Crystal; Symmetry; Case; Functional; Remark; ¹⁷⁷Hf principal hyperfine coupling constant (smallest in magnitude) [MHz]; Principal component of A(¹⁷⁷Hf) with the second-largest magnitude [MHz]; ¹⁷⁷Hf HFC principal value A_ii (greatest in magnitude) [MHz]
polar orthorhombic HfO2; Pca2_1, No. 29; C_O-V_O, charge -1, spin 1/2, on the O site with 3 Hf at a mean 2.10 Å and the O site with 4 Hf at a mean 2.18 Å, about C1 symmetry, nucleus: Hf with 6 O at 2.09 to 2.29 Å and 1 C at 2.13 Å, 6.33 Å from the atom with the most spin; HSE; "hardly checked against measurements for such a metal; this charge is never the stable one; the electron may be partly the host's own; the orbital term is left out, and may be large; the isotropic part lacks core polarization"; 42.9; 43.9; 48.0